When the reaction CoCp(CO)2 → Co(C5H5)(CO)* + CO* (CoCp(CO)2 = dicarbonyl(cyclopentadienyl)cobalt) at a full inhibitor layer of bis(dimethylamino)dimethylsilane (bound by SiMe2(NMe2)2 → SiC6H17N2* + ½ H2; 1.9 per nm²) on bare Ru(0001) (1.57 nm² cell) is calculated with r2SCAN+rVV10 (remark: not checked against measurements; the inhibitors move aside, over an unknown barrier), the reaction energy before product desorption, relative to the separated reactants is -2.76 eV.
When the Mo(111) surface step from MoO(acac)* to Mo(acac)* + O* (acac: acetylacetonate) is calculated with optB88-vdW//rev-vdW-DF2 (remark: this method puts whole depositions too far uphill), the ΔE of reaction with adsorbates at infinite separation is 0.32 eV.